Computed values

C8HN4O2Rb (space group P21/c) / r²SCAN+rVV10 / minimum N–H interatomic distance 1.02 Å / minimum C–N interatomic distance 1.16 Å / minimum C–O interatomic distance 1.22 Å / shortest C–C distance 1.39 Å / minimum Rb–O interatomic distance 2.91 Å